DFT results

formula	space group	system	functional	remark	ionisation energy [eV]	lab value
PbSnSeTe	R3m	(11-20) surface plane, 6.7 Å thick layer	PBE	-	4.48	-
ordered BiSbSe0.5Te2.5	-	isolated sheet	PBEsol	-	5.18	-
NaCoF4	Cmmm	(0 1 0) surface plane, 3.6 Å thick layer	PBEsol	-	6.74	-
hexagonal cadmium telluride	P6_3mc	(10-10) surface plane, 11.9 Å thick layer	HSE03	-	5.60	CdTe (F-43m): ionisation energy 5.9 eV (sum of gap and electron affinity)
GaAlO3	R3c	(11-20) surface plane, 9.8 Å thick layer	PBE+D3(BJ)	-	7.06	-
SiSSe	P3m1	sheet, 2 layers	HSE03	doubtful	5.77	-
stishovite (silica)	-	(1 0 0) surface plane, 16.9 Å thick layer	PBE0@PBE	-	10.31	SiO2 (amorphous): ionisation energy 9.4 eV
ordered Sr0.5Ca0.5Zn2P2	C2/m	(0 1 0) surface plane, 6.0 Å thick layer	PBEsol	-	4.09	-
In2AlPAs2	Cm	(0 1 0) surface plane, 8.3 Å thick layer	PBE+D3(BJ)	-	5.17	-
rutile ZnF2	P42/mnm	(001) surface, 7.8 Å film	LDA	-	7.48	-
ordered In0.5Ga0.5S	R3m	isolated sheet, 2-layer slab	rev-vdW-DF2	doubtful	5.95	-
wurtzite zinc sulfide	-	(10-10) surface plane, 13.1 Å thick layer	PBE0@PBE	-	7.18	ZnS (phase not stated): ionisation energy 7.5 eV